ωB97M-V without VV10//ωB97X-D3(BJ) predicts that gaseous TaF4(OH) (name: tetrafluoro(hydroxo)tantalum) (remark: not checked against measurements) has a rotationally averaged electronic polarisability in the static limit of 6.56 Å³.
ωB97M-V without VV10//ωB97X-D3(BJ) gives gaseous Ru(CO)3(NH3) (name: amminetricarbonylruthenium) (remark: not checked against measurements) a rotationally averaged electronic polarisability in the static limit of 14.8 Å³.
ωB97M-V without VV10//ωB97X-D3(BJ) gives gaseous Ru(C6H6)(chd) (name: (benzene)(1,3-cyclohexadiene)ruthenium) (remark: not checked against measurements) a rotationally averaged electronic polarisability in the static limit of 23.9 Å³.
ωB97M-V without VV10//ωB97X-D3(BJ) gives gaseous InMe(OH)2 (name: dihydroxo(methyl)indium) (remark: not checked against measurements) a rotationally averaged electronic polarisability in the static limit of 8.43 Å³.
ωB97M-V without VV10//ωB97X-D3(BJ) gives gaseous Se(NH2)(OiPr) (name: amido(isopropoxo)selenium) (remark: not checked against measurements) a rotationally averaged electronic polarisability in the static limit of 12.1 Å³.
ωB97M-V without VV10//ωB97X-D3(BJ) predicts that gaseous HfPh(OMe)3 (name: trimethoxo(phenyl)hafnium) (remark: not checked against measurements) has a rotationally averaged electronic polarisability in the static limit of 24.6 Å³.
ωB97M-V without VV10//ωB97X-D3(BJ) predicts that gaseous BCl2(OPh) (name: dichloro(phenoxy)borane) (remark: not checked against measurements) has a rotationally averaged electronic polarisability in the static limit of 16.8 Å³.
ωB97M-V without VV10//ωB97X-D3(BJ) predicts that gaseous SiF2(OH)2 (name: difluorodihydroxysilane) (remark: not checked against measurements) has a rotationally averaged electronic polarisability in the static limit of 4.61 Å³.
ωB97M-V without VV10//ωB97X-D3(BJ) predicts that gaseous YO (name: yttrium monoxide) (remark: not checked against measurements) has a rotationally averaged electronic polarisability in the static limit of 19.8 Å³.
ωB97M-V without VV10//ωB97X-D3(BJ) gives gaseous V(NH2)4 (name: tetraamidovanadium) (remark: not checked against measurements) a rotationally averaged electronic polarisability in the static limit of 11.8 Å³.
ωB97M-V without VV10//ωB97X-D3(BJ) predicts that gaseous In(CH2tBu)Cl2 (name: dichloro(neopentyl)indium) (remark: not checked against measurements) has a rotationally averaged electronic polarisability in the static limit of 18.9 Å³.
ωB97M-V without VV10//ωB97X-D3(BJ) predicts that gaseous Co(OH)2 (name: dihydroxocobalt) (remark: not checked against measurements) has a rotationally averaged electronic polarisability in the static limit of 5.40 Å³.
ωB97M-V without VV10//ωB97X-D3(BJ) predicts that gaseous SeMe(NHMe) (name: methyl(methylamido)selenium) (remark: not checked against measurements) has a rotationally averaged electronic polarisability in the static limit of 9.61 Å³.
ωB97M-V without VV10//ωB97X-D3(BJ) gives gaseous GaH3(OH2) (name: aquatrihydridogallium) (remark: not checked against measurements) a rotationally averaged electronic polarisability in the static limit of 6.37 Å³.
ωB97M-V without VV10//ωB97X-D3(BJ) gives gaseous Mo(iPrCp)2 (name: bis(isopropylcyclopentadienyl)molybdenum) (remark: not checked against measurements) a rotationally averaged electronic polarisability in the static limit of 31.5 Å³.
ωB97M-V without VV10//ωB97X-D3(BJ) predicts that gaseous Zn(NEt2)2 (name: bis(diethylamido)zinc) (remark: not checked against measurements) has a rotationally averaged electronic polarisability in the static limit of 21.7 Å³.
ωB97M-V without VV10//ωB97X-D3(BJ) predicts that gaseous Hf(GeH3)Cl3 (name: trichloro(germyl)hafnium) (remark: not checked against measurements) has a rotationally averaged electronic polarisability in the static limit of 17.6 Å³.
ωB97M-V without VV10//ωB97X-D3(BJ) predicts that gaseous Sn(SH)4 (name: tetrakis(sulfanyl)tin) (remark: not checked against measurements) has a rotationally averaged electronic polarisability in the static limit of 19.2 Å³.
ωB97M-V without VV10//ωB97X-D3(BJ) predicts that gaseous Ru(OH)4 (name: tetrahydroxoruthenium) (remark: not checked against measurements) has a rotationally averaged electronic polarisability in the static limit of 8.62 Å³.
ωB97M-V without VV10//ωB97X-D3(BJ) gives gaseous RuClBr3 (name: tribromochlororuthenium) (remark: not checked against measurements) a rotationally averaged electronic polarisability in the static limit of 19.3 Å³.
ωB97M-V without VV10//ωB97X-D3(BJ) gives gaseous TiCl2(NMe2) (name: dichloro(dimethylamido)titanium) (remark: not checked against measurements) a rotationally averaged electronic polarisability in the static limit of 14.9 Å³.
ωB97M-V without VV10//ωB97X-D3(BJ) gives gaseous Ta(tBu)Cl4 (name: (tert-butyl)tetrachlorotantalum) (remark: not checked against measurements) a rotationally averaged electronic polarisability in the static limit of 22.5 Å³.
ωB97M-V without VV10//ωB97X-D3(BJ) gives gaseous PtH2 (name: platinum dihydride) (remark: not checked against measurements) a rotationally averaged electronic polarisability in the static limit of 5.80 Å³.
ωB97M-V without VV10//ωB97X-D3(BJ) gives gaseous SiCl2(OiPr) (name: dichloro(isopropoxo)silicon) (remark: not checked against measurements) a rotationally averaged electronic polarisability in the static limit of 14.5 Å³.